Simulation summary

We ran GGA-PBEsol on monoclinic Ge2Sb2Se2Te2S (space group #8) (remark: doubtful: it includes the strain energy of another functional's geometry) and found that its energy of mixing from Ge2Sb2Se2Te3 and Ge2Sb2Se2S3 in the Cm structure is 26.52 meV/atom.